Crystal; Space group; Case; Method; Result
molybdenum germanide (MoGe2); P6222, no. 180; (0001) in-plane biaxial strain of +1.5%, no out-of-plane cell relaxation; r2SCAN meta-GGA; "strain energy 7.769 meV per atom; mean biaxial stress (tension positive) 5.266 GPa"
rh-In2O3; -; [0001]–[1-100] shear strain: +0.75%; DFT (PBEsol); "strain energy 0.138 meV per atom; shear stress τ 0.457 GPa"